Computed values

[PBEsol] trigonal CuMnCs₂I₆ (P-3m1): density of states within about 0.2 eV of the Fermi level = 0.540 states/eV per atom, spin polarisation near the Fermi level = 65.25 %, largest spin moment on one atom = 4.310 μB
[LAK] trigonal ordered HfSe₀.₅Te₁.₅ (P3m1), in the W₂SeTe₃ lattice: density of states within about 0.2 eV of the Fermi level = 0.735 states/eV per atom
[vdW-DF] trigonal Ir₂CoSi₆ (P-3m1), uniaxial [1-100] strain of -1%: density of states within about 0.2 eV of the Fermi level = 0.329 states/eV per atom
[r2SCAN] tetragonal Sn₂Cu₂Th (P4/nmm), ε_biax = +1% in the (001) plane (remark: doubtful): density of states within about 0.2 eV of the Fermi level = 0.306 states/eV per atom
[PBE] orthorhombic AuLiCl₂ (Amm2): density of states within about 0.2 eV of the Fermi level = 0.154 states/eV per atom, mean Fermi velocity = 5.299 10⁵ m/s
[PBE+D3(BJ)] monoclinic PtTaSe₄ (P2/m), in the VPtSe₄ lattice: density of states within about 0.2 eV of the Fermi level = 0.586 states/eV per atom
[LDA] NbTiS4 (P-6m2), +2.25% shear strain between [11-20] and [1-100]: density of states within about 0.2 eV of the Fermi level = 0.537 states/eV per atom, energy relative to the unstrained cell = 1.773 meV/atom, shear stress = 1.387 GPa
[PBE] monoclinic Cu₂AgGe (Pm), uniaxial [010] strain of -3%: density of states within about 0.2 eV of the Fermi level = 0.286 states/eV per atom, uniaxial stress, positive in tension = -1.905 GPa
[PBE] trigonal TlAgSe₂ (P3m1): density of states within about 0.2 eV of the Fermi level = 0.306 states/eV per atom, mean Fermi velocity = 2.490 10⁵ m/s, shear modulus (Hill average) = 9.39 GPa, Young's modulus (Hill average) = 26.05 GPa, elastic constant C11 = 55.32 GPa, elastic constant C12 = 38.93 GPa
[PBEsol] orthorhombic CdB₄Ge (Pmmm): density of states within about 0.2 eV of the Fermi level = 0.223 states/eV per atom
[PBEsol] orthorhombic CdGeH₃F₃ (Pmmm): density of states within about 0.2 eV of the Fermi level = 0.100 states/eV per atom
[PBEsol] SrHg (Cmcm): density of states within about 0.2 eV of the Fermi level = 0.936 states/eV per atom, mean Fermi velocity = 3.530 10⁵ m/s
[PBE] tetragonal CuPd₃ (I4/mmm): density of states within about 0.2 eV of the Fermi level = 1.262 states/eV per atom, mean Fermi velocity = 2.439 10⁵ m/s
[SCAN] ScNbSe2Te2 (P-6m2): density of states within about 0.2 eV of the Fermi level = 0.960 states/eV per atom
[vdW-DF-C09] tetragonal Al₄Cu₃Ni (P4/mmm), ε_biax = +0.75% in the (110) plane: density of states within about 0.2 eV of the Fermi level = 0.239 states/eV per atom
[RPBE] tetragonal Al₂TaTi (I4/mmm): density of states within about 0.2 eV of the Fermi level = 0.611 states/eV per atom, mean Fermi velocity = 4.290 10⁵ m/s
[PBE] hexagonal AlPt₃Na (P6/mmm), uniaxial [0001] strain of -2% (remark: doubtful): density of states within about 0.2 eV of the Fermi level = 0.323 states/eV per atom
[WC] monoclinic ZnPtZr₄ (C2/m), under uniaxial strain of +3% in the [100] direction, other dimensions fixed: density of states within about 0.2 eV of the Fermi level = 0.716 states/eV per atom
[WC] orthorhombic CuNiHf₂ (Amm2), ε_biax = +1.6% in the (010) plane (remark: doubtful: the average over energy may be far from the value at the Fermi level itself, and can even change the other way): density of states within about 0.2 eV of the Fermi level = 0.973 states/eV per atom
[LDA] α-MnTe (P63/mmc), +2.4% biaxial strain in the (0001) plane, other dimensions held: density of states within about 0.2 eV of the Fermi level = 0.725 states/eV per atom, mean Fermi velocity = 2.561 10⁵ m/s, largest spin moment on one atom = 2.903 μB, energy relative to the unstrained cell = 5.747 meV/atom, mean in-plane stress, positive in tension = 2.346 GPa [lab value: unstrained MnTe (NiAs type, P63/mmc): ordered moment = 5 μB (for Mn)]
[LAK] orthorhombic PbAu₃ (Pmmn): density of states within about 0.2 eV of the Fermi level = 0.276 states/eV per atom
[r2SCAN+rVV10] tetragonal ZrSiO (P4/nmm): density of states within about 0.2 eV of the Fermi level = 0.164 states/eV per atom
[PBEsol] monoclinic Co₂Rh₃Ru (C2/m), ε_biax = +2.4% in the (001) plane: density of states within about 0.2 eV of the Fermi level = 1.478 states/eV per atom, spin polarisation near the Fermi level = -3.92 %, largest spin moment on one atom = 1.357 μB, mean in-plane stress, positive in tension = 12.49 GPa
[rev-vdW-DF2] FeSbS2Te2 (P-6m2): density of states within about 0.2 eV of the Fermi level = 0.649 states/eV per atom, spin polarisation near the Fermi level = -12.29 %, largest spin moment on one atom = 1.393 μB
[PBE] rhombohedral GaInCuO₄ (R3m): density of states within about 0.2 eV of the Fermi level = 0.294 states/eV per atom, spin polarisation near the Fermi level = -88.74 %, largest spin moment on one atom = 0.625 μB
[r2SCAN] NbS₂, 2D slab: density of states within about 0.2 eV of the Fermi level = 0.892 states/eV per atom
[RPBE] cubic ordered RuGe₀.₅Si₀.₅ (Fm-3m): density of states within about 0.2 eV of the Fermi level = 0.186 states/eV per atom, mean Fermi velocity = 8.419 10⁵ m/s
[PBE] PdAu (R-3m) (remark: doubtful: the average over energy may be far from the value at the Fermi level itself, and can even change the other way): density of states within about 0.2 eV of the Fermi level = 0.661 states/eV per atom
[rSCAN] purple plague (AuAl2) (Fm-3m), at 3 GPa: density of states within about 0.2 eV of the Fermi level = 0.285 states/eV per atom, mean Fermi velocity = 11.39 10⁵ m/s
[LDA] orthorhombic ordered HfGa₀.₅Al₀.₅ (Cmmm), (010) biaxial strain, ε_∥ = +2%, ε_⊥ = 0: density of states within about 0.2 eV of the Fermi level = 0.719 states/eV per atom, energy relative to the unstrained cell = 11.54 meV/atom, mean in-plane stress, positive in tension = 5.241 GPa
[r2SCAN] hcp Pd: density of states within about 0.2 eV of the Fermi level = 2.332 states/eV per atom, mean Fermi velocity = 2.422 10⁵ m/s
[revTPSS] hexagonal Ga₅Mg (P-6m2): density of states within about 0.2 eV of the Fermi level = 0.396 states/eV per atom